[DFT-PBE] NaKO [F-43m]: min. optical phonon freq. at Γ (imag. as negative) = 183.0 cm-1
[MACE-MPA-0 (machine-learned potential)] HfSc3N4 [Pm-3m], +3% uniaxial strain along [001], other dimensions held: min. optical phonon freq. at Γ (imag. as negative) = 121.5 cm-1
[DFT-PBE] niobium disulfide (NbS2), 2D slab: min. optical phonon freq. at Γ (imag. as negative) = 218.2 cm-1
[SevenNet-l3i5 (machine-learned potential)] CdZnSnO4 [Pmma]: min. optical phonon freq. at Γ (imag. as negative) = 47.74 cm-1
[MACE-MPA-0 (machine-learned potential)] Hf1 Mo1 N2 [P-6m2], at 3 GPa: min. optical phonon freq. at Γ (imag. as negative) = 142.0 cm-1
[SCAN] 3C-silicon carbide [F-43m], +3% biaxial strain in the (001) plane: min. optical phonon freq. at Γ (imag. as negative) = 749.1 cm-1
[DFT-r2SCAN] rock salt yttrium monoselenide, +1.2% biaxial strain in the (001) plane: min. optical phonon freq. at Γ (imag. as negative) = 191.5 cm-1
[DFT-PBEsol] Mg1 O2 Zn1 [P4/mmm], +1.5% biaxial strain in the (001) plane, other dimensions held: min. optical phonon freq. at Γ (imag. as negative) = 173.2 cm-1, average ε_∞ = 4.364, long-wavelength refractive index n_∞ averaged over polarisation directions = 2.089, n_e − n_o = -0.004
[PBE+D3(BJ)] zirconium molybdate (ZrMo2O8) [P-3m1], +0.75% biaxial strain in the (0001) plane: min. optical phonon freq. at Γ (imag. as negative) = 41.01 cm-1, average ε_∞ = 4.067, long-wavelength refractive index n_∞ averaged over polarisation directions = 2.017, n_e − n_o = -0.199
[Stillinger-Weber (force field)] Hg1 S2 Zn1 [P63mc], +2.4% uniaxial strain along [11-20]: min. optical phonon freq. at Γ (imag. as negative) = 39.26 cm-1
[PET-MAD-S 1.6 (machine-learned potential)] Cs1 I6 Pb2 Rb1 [P4/mmm]: min. optical phonon freq. at Γ (imag. as negative) = -29.15 cm-1
[PET-OMat-S+D3(BJ) (machine-learned potential)] MoWS4 [P-6m2]: min. optical phonon freq. at Γ (imag. as negative) = 25.67 cm-1
[Tersoff (force field)] Ge1 Si1 [Pmma], -2% biaxial strain in the (010) plane: min. optical phonon freq. at Γ (imag. as negative) = 176.3 cm-1
[PET-OMat-S (machine-learned potential)] CuCd [Fd-3m]: min. optical phonon freq. at Γ (imag. as negative) = 93.41 cm-1
[r²SCAN+D3(BJ)] aluminum monoselenide (AlSe) [C2/m]: min. optical phonon freq. at Γ (imag. as negative) = 116.2 cm-1
[DFT-PBEsol] LiAlO2 [P41212], +1.6% biaxial strain in the (001) plane: min. optical phonon freq. at Γ (imag. as negative) = 122.0 cm-1, average ε_∞ = 2.771, long-wavelength refractive index n_∞ averaged over polarisation directions = 1.665, n_e − n_o = -0.023; vs measured: unstrained LiAlO2 (γ, P41212): refractive index = 1.6197 (single crystal, at 633 nm, in the basal plane)
[CHGNet 0.3.0 (machine-learned potential)] C1 K4 O6 Ti1 [C2] (remark: doubtful): min. optical phonon freq. at Γ (imag. as negative) = -124.3 cm-1
[MACE-MPA-0 (machine-learned potential)] Ge1 Ni3 Si3 Ti1 [Pm]: min. optical phonon freq. at Γ (imag. as negative) = 77.96 cm-1
[PBE+D3(BJ)] SiSe2 [Ibam], on the lattice of SiS2: min. optical phonon freq. at Γ (imag. as negative) = 80.53 cm-1, average ε_∞ = 6.719, long-wavelength refractive index n_∞ averaged over polarisation directions = 2.592
[DFT-PBEsol] Ag1 F5 Li4 [C2/m]: min. optical phonon freq. at Γ (imag. as negative) = 61.46 cm-1
[PET-MAD-S 1.6+D3(BJ) (machine-learned potential)] Al1 Ga1 O3 [R-3], +1.6% biaxial strain in the (0001) plane, other dimensions held: min. optical phonon freq. at Γ (imag. as negative) = 176.2 cm-1
[DFT-PBEsol] As1 B2 N1 [P-4m2]: min. optical phonon freq. at Γ (imag. as negative) = 306.1 cm-1
[DFT-PBEsol] Ta1 W1 [Cmmm], -3.6% biaxial strain in the (100) plane: min. optical phonon freq. at Γ (imag. as negative) = 150.6 cm-1
[SevenNet-l3i5 (machine-learned potential)] Cd1 Fe1 Mn1 Pb1 [P4mm]: min. optical phonon freq. at Γ (imag. as negative) = 65.60 cm-1
[DFT-PBE] cobalt chloride (CoCl2), 2D slab, +1% uniaxial strain in its plane, at right angles to a shortest lattice vector: min. optical phonon freq. at Γ (imag. as negative) = 148.0 cm-1
[DFT-PBEsol] indium oxyfluoride (InOF) [Fddd], +4.5% shear strain between [100] and [010]: min. optical phonon freq. at Γ (imag. as negative) = -43.36 cm-1
[optB88-vdW] C2 Ge1 Pb1 [P-4m2]: min. optical phonon freq. at Γ (imag. as negative) = 129.7 cm-1
[rev-vdW-DF2] Ga2 Se1 Te2 [R-3m]: min. optical phonon freq. at Γ (imag. as negative) = -86.58 cm-1
[PET-OMAD-S (machine-learned potential)] Al5 In1 N6 [P31m], +3% biaxial strain in the (0001) plane, other dimensions held: min. optical phonon freq. at Γ (imag. as negative) = 162.9 cm-1
[DFT-PBEsol] HZO (HfZrO4) [Cmmm], -1.6% uniaxial strain along [001]: min. optical phonon freq. at Γ (imag. as negative) = 112.2 cm-1, average ε_∞ = 4.913, long-wavelength refractive index n_∞ averaged over polarisation directions = 2.216
[SevenNet-l3i5 (machine-learned potential)] Cd1 H3 Zr1 [Cmcm]: min. optical phonon freq. at Γ (imag. as negative) = 20.22 cm-1
[DFT-PBEsol] S1 Se1 W1, 2D slab, +3% uniaxial strain in its plane, at right angles to a shortest lattice vector, other dimensions held: min. optical phonon freq. at Γ (imag. as negative) = 107.4 cm-1